DFT results

Calculations on SrBiAsS6 in P312 with HSE06 (remark: doubtful: the cell and its end members may not have kept one structure) yield a mixing energy relative to SrBi2S6 and SrAs2S6 in the P-31m structure of 17.03 meV per atom.